## Cu2CdGeTeSe3 (Cm)
r²SCAN+rVV10 results
vib. free energy (50 K): 25 meV per atom
vib. free energy (100 K): 19 meV per atom
vib. free energy (200 K): -6 meV per atom
vib. free energy (298 K): -42 meV per atom
vib. free energy (600 K): -195 meV per atom
vib. free energy (1000 K): -457 meV per atom

## GeIrTe (P2_1/c), temperature: 300 K
r²SCAN results
cubic anharmonic force as a percentage of the harmonic force at classical thermal displacements: 13
4ph percentage of the scattering rate of heat-carrying modes: 3
percent of lattice heat conduction due to interband phonon tunneling: 1

## Ag3BiCd2O6 (C2/m), electron carriers
r²SCAN+SOC results
remark: The undoped crystal's own electrons and holes change the coefficient by 10 μV/K or more up to 10¹⁹ per cm³ at 300 K, up to 10²⁰ at 600 K and up to 10²⁰ at 900 K, and the second set's often at heavier doping and lower temperature too. Those values, of which some even have their sign reversed, hang on the overlap, and on giving electrons and holes the same relaxation time. r2SCAN can close a real gap. HSE06 gives these bands a gap of 0.76 eV
maximum PF/τ at 300 K: 1.6 ×10¹⁰ W/(m K² s)
maximum PF/τ at 600 K: 4.4 ×10¹⁰ W/(m K² s)
maximum PF/τ at 900 K: 7.9 ×10¹⁰ W/(m K² s)

## La3YO6 (R-3)
r²SCAN results
ν of the strongest IR band: 268 1/cm
highest infrared intensity among the vibrational modes: 3746 km/mol
total infrared intensity: 9173 km/mol
ωLO,max: 566 1/cm

## Ba4Bi2O (I4mm)
HSE06+SOC results
intrinsic electrical conductivity in the a direction divided by the relaxation time at 300 K: 0.00012 ×10¹⁸ per Ω m s
intrinsic electrical conductivity in the a direction divided by the relaxation time at 600 K: 0.035 ×10¹⁸ per Ω m s
intrinsic electrical conductivity in the a direction divided by the relaxation time at 900 K: 0.29 ×10¹⁸ per Ω m s
relaxation-time-normalized electrical conductivity of the undoped crystal parallel to the c axis at 300 K: 1.3e-05 ×10¹⁸ per Ω m s
relaxation-time-normalized electrical conductivity of the undoped crystal parallel to the c axis at 600 K: 0.0039 ×10¹⁸ per Ω m s
relaxation-time-normalized electrical conductivity of the undoped crystal parallel to the c axis at 900 K: 0.034 ×10¹⁸ per Ω m s

## Mg3Ta6O11 (P-3m1), temperature: 300 K
r²SCAN results
cubic anharmonic force as a percentage of the harmonic force at classical thermal displacements: 12
4ph percentage of the scattering rate of heat-carrying modes: 2
percent of lattice heat conduction due to interband phonon tunneling: 1

## Ba6Mg7H26 (Immm), electron carriers
r²SCAN+SOC results
thermoelectric power (TEP) at 900 K with doping of 1e+18 per cubic centimetre: -666 μV K⁻¹
thermoelectric power (TEP) at 900 K with doping of 1e+19 per cubic centimetre: -468 μV K⁻¹
thermoelectric power (TEP) at 900 K with doping of 1e+20 per cubic centimetre: -270 μV K⁻¹
thermoelectric power (TEP) at 900 K with doping of 1e+21 per cubic centimetre: -82 μV K⁻¹

## HfZrON2 (I4mm), holes
HSE06+SOC results
maximum PF/τ at 300 K: 46 ×10¹⁰ W/(m K² s)
maximum PF/τ at 600 K: 89 ×10¹⁰ W/(m K² s)
maximum PF/τ at 900 K: 130 ×10¹⁰ W/(m K² s)

## CaMg2TeO6 (R3)
r²SCAN results
vib. free energy (50 K): 72 meV per atom
vib. free energy (100 K): 71 meV per atom
vib. free energy (200 K): 65 meV per atom
vib. free energy (298 K): 51 meV per atom
vib. free energy (600 K): -25 meV per atom
vib. free energy (1000 K): -181 meV per atom

## PtIn8O8 (Fm-3m), temperature: 600 K
r²SCAN results
cubic anharmonic force as a percentage of the harmonic force at classical thermal displacements: 25
4ph percentage of the scattering rate of heat-carrying modes: 9
percent of lattice heat conduction due to interband phonon tunneling: 9

## LaIrSbO6 (P312)
PBEsol+U results
remark: without LO-TO splitting
highest phonon wavenumber at q = 0 (without LO–TO splitting): 665 1/cm

## SmIr2Ge2 (P4/nmm)
r²SCAN results
a-axis resistivity at 300 K: 37 uOhm cm
resistivity ρc at T = 300 K: 160 uOhm cm

## K2NiAs2 (Cmcm)
r²SCAN and r²SCAN+rVV10 results
electronic part of the relative permittivity (εel): 8.24
lattice contribution to the permittivity ε_latt: 4.01
n: 2.87
birefringence: 0.741
electronic zero-frequency reflectivity R(0): 0.234
electronic polarizability αe: 21.6 Å³ per formula unit

## KLiBeF4 (P6_3), p-type conduction
HSE06+SOC results
remark: The holes are so heavy that they may hop rather than move in bands, which the calculation assumes
thermoelectric power (TEP) at 300 K with doping of 1e+18 per cubic centimetre: 824 μV K⁻¹
thermoelectric power (TEP) at 300 K with doping of 1e+19 per cubic centimetre: 625 μV K⁻¹
thermoelectric power (TEP) at 300 K with doping of 1e+20 per cubic centimetre: 427 μV K⁻¹
thermoelectric power (TEP) at 300 K with doping of 1e+21 per cubic centimetre: 229 μV K⁻¹

## TiCl3 (C2/c), at 300 K
r²SCAN+U+rVV10 results
κL along a in a single 100 nm grain: 3.1 W m⁻¹ K⁻¹
κL ∥ b (within one 100 nm grain): 3.1 W m⁻¹ K⁻¹
κL ∥ c (within one 100 nm grain): 0.64 W m⁻¹ K⁻¹

## nevskite (bismuth monoselenide) (P-3m1)
r²SCAN+SOC results
remark: The undoped crystal's own electrons and holes change the coefficient by 10 μV/K or more up to 10²⁰ per cm³ at 300 K, up to 10²⁰ at 600 K and up to 10²¹ at 900 K, and the second set's often at heavier doping and lower temperature too. Those values, of which some even have their sign reversed, hang on the overlap, and on giving electrons and holes the same relaxation time. r2SCAN can close a real gap. HSE06 gives these bands no gap
intrinsic carrier concentration ni at T = 300 K: 3.8e+19 per cm³
intrinsic carrier concentration ni at T = 600 K: 9.5e+19 per cm³
intrinsic carrier concentration ni at T = 900 K: 1.6e+20 per cm³